r2SCAN run on AgCa2Ba [#63] finished: density = 3.46 g/cm³
r2SCAN run on ordered In0.75Al0.25 [#166] (remark: elastically unstable) finished: density = 6.44 g/cm³
r2SCAN run on AgZrGe2O7 [C2] finished: density = 5.16 g/cm³
r2SCAN run on CuSrF6 [#166] finished: density = 4.49 g/cm³
r2SCAN run on C14 Ru2Yb finished: density = 12 g/cm³
r2SCAN run on ScMgAg2F7 [#44] finished: density = 4.59 g/cm³
r2SCAN+U run on TaCoLaBaO6 [#8] finished: density = 7.67 g/cm³
r2SCAN run on NiTiZr4 [#124] finished: density = 6.46 g/cm³